Calculations on Ge_Nb in A15 Nb3Pt (1 in every 24 substituted) with HSE06 yield a substitution energy of -0.21 eV.
Calculations on In substituting for Al in Ca2Pd4AlGe3 (space group P-4m2) (1 in 4) with HSE06 yield a substitution energy of 0.51 eV.
Calculations on Ga_Pt in tetragonal Fe4Pt (space group I4/m, tetragonal) (1 in every 5 substituted) with BEEF-vdW (remark: doubtful: it includes the strain energy of another functional's geometry) yield a substitution energy of 0.03 eV.
With PBEsol, we obtain for bismuth on the iridium site in LaIrSiN (space group P4/nmm, no. 129) (1 in every 8 substituted) a substitution energy of 4.91 eV.
With SevenNet-0 (machine-learned potential), we obtain for Se substituting for As (site 3 of 3) in Ga5AlAs3Sb3 (space group Cm) (1 in 9) a substitution energy of -0.38 eV.
With PBEsol, we obtain for Cl_Se (site 3 of 5) in triclinic Pb2SSe5Sn4 (space group P1, triclinic) (1 in every 10 substituted) a substitution energy of -0.13 eV.
With LDA, we obtain for Ge substituting for Fe in Co2FeAl (space group Fm-3m) (1 in 8) (remark: doubtful: it includes the strain energy of another functional's geometry) a substitution energy of -0.49 eV.
With r²SCAN, we obtain for Ge_Sn in tetragonal NbSnTi2 (space group P4_2/mmc, tetragonal) (1 in every 8 substituted) a substitution energy of -0.44 eV.
Calculations on Al substituting for Si (10-fold site) in Y5Si3 (space group Fmmm) (1 in 12) with PBEsol yield a substitution energy of 0.87 eV.
With PET-MAD-S 1.6 (machine-learned potential), we obtain for Au_Rh in tetragonal CaP2Rh2 (space group I4/mmm, tetragonal) (1 in every 10 substituted) a substitution energy of 1.82 eV.
Calculations on Hf substituting for Y in Mg2YAg (space group Cmcm) (1 in 8) with PET-OMat-S (machine-learned potential) yield a substitution energy of 1.40 eV.
Calculations on Cd_Zn (4-fold site) in monoclinic InLaZn3 (space group C2/m, monoclinic) (1 in every 18 substituted) with r²SCAN yield a substitution energy of 0.06 eV.